| compound | symmetry | case | theory | result |
|---|---|---|---|---|
| HfSeTe | P3m1 | at 6 GPa | rVV10 | DOS within ~0.2 eV of E_F 0.274 states/eV per atom |
| Si4GeSn3 | P2 | +2.4% uniaxial strain along [001] | r2SCAN meta-GGA | DOS within ~0.2 eV of E_F 0.017 states/eV per atom; elastic strain energy 3.897 meV atom⁻¹; σ (uniaxial, tension positive) 2.072 GPa |